Simulation summary

PBEsol gives TiMo2Si2Ge4 in C2 a density of states within about 0.4 eV of the Fermi level of 0.401 states/eV per atom and an energy of mixing from TiMo2Ge6 and TiMo2Si6 in the C222 structure of 22.07 meV/atom. HSEsol predicts that phosphorus on the sulfur site in AgCo2S4 in I41/amd (1 in every 16 substituted) has a density of states within about 0.4 eV of the Fermi level of 0.281 states/eV per atom. r2SCAN gives a neutral rhodium antisite on the vanadium site in Rh7V in Fm-3m (32-atom supercell) a density of states within about 0.4 eV of the Fermi level of 1.120 states/eV per atom. LDA gives Zr5CSb3 in P63/mcm a density of states within about 0.4 eV of the Fermi level of 0.551 states/eV per atom. PBEsol gives Zn2Ni2Co4C in P4/mmm a density of states within about 0.4 eV of the Fermi level of 1.043 states/eV per atom, a spin polarisation near the Fermi level of -53.62 % and a largest spin moment on one atom of 1.538 μB. HSE06 gives Rh substituting for Co in Zr2CoNiSb2 in Fdd2 (1 in 4) a density of states within about 0.4 eV of the Fermi level of 0.349 states/eV per atom. r2SCAN gives RhLaBa2O6 in Fm-3m a density of states within about 0.4 eV of the Fermi level of 0.321 states/eV per atom, a spin polarisation near the Fermi level of -95.97 % and a largest spin moment on one atom of 1.060 μB. LDA predicts that Co5Se8 in I-4m2 has a density of states within about 0.4 eV of the Fermi level of 0.731 states/eV per atom. HSE06 predicts that Mn substituting for Fe in La2FeIn8 in P4/mmm (1 in 4) (remark: not the ground state) has a density of states within about 0.4 eV of the Fermi level of 0.377 states/eV per atom, a spin polarisation near the Fermi level of -5.06 %, a net spin moment of the cell of 12.1 μB and a largest spin moment on one atom of 4.366 μB. r2SCAN predicts that the neutral manganese self-interstitial in GaMnTiC in P63mc (32-atom supercell) has a density of states within about 0.4 eV of the Fermi level of 0.552 states/eV per atom, a spin polarisation near the Fermi level of 1.48 % and a largest spin moment on one atom of 2.664 μB. HSE12 gives GaTiMg2 in P4/mmm a density of states within about 0.4 eV of the Fermi level of 0.389 states/eV per atom. r2SCAN gives a neutral La vacancy (3-fold site) in La5Si2Te in Fmmm (32-atom cell) (remark: doubtful: this method may have relaxed the cell to another structure than the given one) a density of states within about 0.4 eV of the Fermi level of 0.984 states/eV per atom. WC predicts that ZnLi2Si in P-3m1 has a density of states within about 0.4 eV of the Fermi level of 0.077 states/eV per atom. HSE06 gives manganese on the copper site in GaCuTa4 in I422 (1 in every 4 substituted) a density of states within about 0.4 eV of the Fermi level of 0.542 states/eV per atom. HSE06 predicts that phosphorus on the carbon site (next to 6 Zr) in ordered Hf0.25Zr0.75C in R-3m (1 in every 16 substituted) has a density of states within about 0.4 eV of the Fermi level of 0.117 states/eV per atom. r2SCAN+SOC gives Pd6Ca2Ge3 in P31m a density of states within about 0.4 eV of the Fermi level of 0.445 states/eV per atom. PBEsol gives a neutral Ta-on-V antisite in TaNb2VN4 in P-6m2 (32-atom cell) a density of states within about 0.4 eV of the Fermi level of 0.162 states/eV per atom. HSEsol gives BiAu3Mg4 in R-3m a density of states within about 0.4 eV of the Fermi level of 0.242 states/eV per atom. PBEsol predicts that a neutral N interstitial in Ti3GeN in Cmcm (30-atom cell) has a density of states within about 0.4 eV of the Fermi level of 0.540 states/eV per atom. PBEsol predicts that lead on the titanium site in AlB2-type titanium diboride in P6/mmm (doped with 5.56% lead) has a density of states within about 0.4 eV of the Fermi level of 0.174 states/eV per atom. vdW-DF3-opt2 gives SnInAg2Au in Fmm2 a density of states within about 0.4 eV of the Fermi level of 0.369 states/eV per atom. rev-vdW-DF2 predicts that SnPd5 in R32 has a density of states within about 0.4 eV of the Fermi level of 0.778 states/eV per atom. PBEsol predicts that ordered Hf0.2Zr0.4Ti0.4N in Immm has a density of states within about 0.4 eV of the Fermi level of 0.393 states/eV per atom. TM predicts that a neutral C vacancy in Nb4InGaC2 in P-6m2 (32-atom cell) has a density of states within about 0.4 eV of the Fermi level of 0.492 states/eV per atom. HSE06 gives silver on the platinum site (site 2 of 3) in Pt5Rh6Ta in Cmmm (1 in every 15 substituted) a density of states within about 0.4 eV of the Fermi level of 0.742 states/eV per atom. r2SCAN gives Chevrel-phase YMo6S8 in R-3 a density of states within about 0.4 eV of the Fermi level of 0.360 states/eV per atom. HSE06 predicts that tin on the palladium site in CsCl-type AlPd (1 in every 16 substituted) has a density of states within about 0.4 eV of the Fermi level of 0.235 states/eV per atom. OFR2 gives iron on the ruthenium site in Ru2CaBa3O9 in P-3m1 (doped with 16.7% iron) a density of states within about 0.4 eV of the Fermi level of 0.179 states/eV per atom, a net spin moment of the cell of 0.000 μB and a largest spin moment on one atom of 2.168 μB. rev-vdW-DF2 predicts that Cu3Ni2Mg in C2/m has a density of states within about 0.4 eV of the Fermi level of 0.623 states/eV per atom. LDA gives sulfur on the selenium site (site 5 of 5) in Pt4SnSe10 in P-3m1 (doped with 10% sulfur) a density of states within about 0.4 eV of the Fermi level of 0.230 states/eV per atom. HISS gives a neutral missing zinc atom in Ga5Zn3 in R-3m (32-atom supercell) (remark: doubtful) a density of states within about 0.4 eV of the Fermi level of 0.316 states/eV per atom. HISS predicts that the neutral silver self-interstitial in Ag6AuPd in P-6m2 (24-atom supercell) has a density of states within about 0.4 eV of the Fermi level of 0.217 states/eV per atom.